Calculated properties

aqueous reaction SiF3-N(SiH3)2 + F⁻ (Si–N cleavage, SiN_x cluster model), 3 further explicit waters, etchant at 1 mol/L, associative path by DLPNO-CCSD(T)/CBS//B3LYP-D4 plus ωB97M-V/SMD solvation (remark: this method missed its lab check; the change with temperature is unreliable; ωB97M-V's Si-N barriers are far below those from measured etch rates) → log10(k_Eyring/s⁻¹) per bond at 80 °C with 1 mol/L etchant 1.1
aqueous cleavage of the Si-O bond of Si(OSi(OH)3)F2-OSi(OH)3 (a cluster model of SiO2) by OH⁻, 3 further explicit waters, etchant at 1 mol/L, associative path by ωB97M-V/C-PCM//B3LYP-D4 (remark: this method missed its lab check; the change with temperature is unreliable) → log10(k_Eyring/s⁻¹) per bond at 80 °C with 1 mol/L etchant 5.8
aqueous cleavage of the Hf-O bond of Hf(OH)3-OAl(OH)2(H2O) (a cluster model of doped or mixed HfO2) by acid hydrolysis with H3O⁺, 3 further explicit waters, etchant at 1 mol/L, hydrolysis by r2SCAN-D4/SMD//B3LYP-D4 (remark: this method missed its lab check; the change with temperature is unreliable; the metal has fewer neighbors than in many solids, so may react far more easily than its film; the metal may hold too few waters; ωB97M-V's barriers on metals are below measured ones; forms with a further bridge, which can be much lower, were left out) → log10(k_Eyring/s⁻¹) per bond at 80 °C with 1 mol/L etchant 6.3, log10(k_Eyring/s⁻¹) per bond at 160 °C with 1 mol/L etchant 7.3
aqueous cleavage of the Si-Si bond of SiH2(OH)-SiH2BH3⁻ (a cluster model of boron-doped silicon) by HF, 3 further explicit waters, etchant at 1 mol/L, associative path by LC-ωPBE-D3(BJ)/SMD//B3LYP-D4 (remark: this method missed its lab check; the change with temperature is unreliable) → log10(k_Eyring/s⁻¹) per bond at 80 °C with 1 mol/L etchant -10.3